DFT results

According to r2SCAN+rVV10, the reaction Si-CH3 + CH3OH → Si-OCH3 + CH4 of one molecule with one Si-CH3 bond in amorphous organosilicate dielectric (SiCOH) containing one -CH3 group per silicon atom (simulated as Si22C22O33H66) (for one representative 1.86 Å Si–C bond, attacked Si coordinated by 2 O and 2 C, leaving C by 3 H and 1 Si, at 110°, 111° and 112° to the breaking bond) (remark: barely checked against measurements; the glass is a bond-switching model; probably about 0.2 eV too low, to judge by coupled cluster on molecules) has a transition-state energy relative to the gas-phase molecule and pristine glass of 1.92 eV and a ΔE‡ relative to the molecule's lowest minimum beside the bond of 2.22 eV.